Simulation summary

Q: What does PBEsol give for cubic scandium zirconium oxide Sc2Zr2O7 [Fd-3m]?
A: The E_form is -3.3 eV per atom.

Q: What does r²SCAN+SOC give for orthorhombic intermetallic ZrNbMo [Imma]?
A: The E_form is -0.1 eV per atom.